Simulation summary

CsZn2BO3Cl2 (space group R32, #155), N(O), 1 of 12 replaced by r2SCAN+D3(BJ) -> ΔE_sub 4.50 eV
stannite-type Cu2CdSiTe4, Pd(Cu), 1 of 8 replaced by DFT (PBEsol) -> ΔE_sub 0.21 eV
D019 Mn3Sn, Zn(Sn), 1 of 6 replaced by hybrid DFT (HSE06) (remark: doubtful: it includes the strain energy of another functional's geometry) -> ΔE_sub 0.32 eV
La2PtSe (space group R-3m, #166), Cl(Se), 1 of 7 replaced by SevenNet-l3i5 (machine-learned potential) -> ΔE_sub 0.29 eV
DyCu4In (space group F-43m, #216), Ag(In), 1 of 4 replaced by hybrid DFT (HSE06) (remark: doubtful: it includes the strain energy of another functional's geometry) -> ΔE_sub -7.76 eV
Ni5Cu3In4 (space group P2/m, #10), Al(In) (next to 3 Cu and 7 Ni), 1 of 8 replaced by DFT (PBEsol) -> ΔE_sub -1.10 eV
Cd2Hg2Se3Te (space group P1, #1), Ga(Hg) (next to 2 Se and 2 Te), 1 of 8 replaced by PET-OMat-S (machine-learned potential) -> ΔE_sub -0.66 eV
LiAuP2 (space group C2/m), Cd substituting for Au, 1 in 12 by DFT (PBEsol) (remark: doubtful) -> ΔE_sub 0.48 eV
stannite copper zinc germanium selenide (space group I-42m, #121), Fe(Zn), 1 of 4 replaced by vdW-DF2 -> ΔE_sub 0.90 eV
tetragonal SrTiO3 (space group I4/mcm), Rh substituting for Sr, 1 in 8 by DFT (r2SCAN) -> ΔE_sub 8.77 eV
HfZr2Cu (space group P4/mmm), V substituting for Hf, 1 in 8 by DFT (r2SCAN) -> ΔE_sub 0.91 eV
Ta2NbB6 (space group P-31m, #162), Zr(Ta), 1 of 6 replaced by BEEF-vdW -> ΔE_sub -1.09 eV
ZrTiFe2 (space group P4/mmm, #123), substitutional vanadium impurity at the titanium site, 1 of 8 replaced by MACE-MPA-0 (machine-learned potential) -> ΔE_sub 0.54 eV
Pt3Bi2Se2 (space group I213), Sn substituting for Pt, 1 in 12 by DFT (r2SCAN) -> ΔE_sub 1.43 eV
Fe2CoPt3Ni2 (space group Pmmm), Al substituting for Fe, 1 in 8 by DFT (PBEsol) -> ΔE_sub -1.72 eV
Ta2Pt (space group I4/mcm, #140), Hf(Ta), 1 of 16 replaced by DFT (PBEsol) -> ΔE_sub -0.45 eV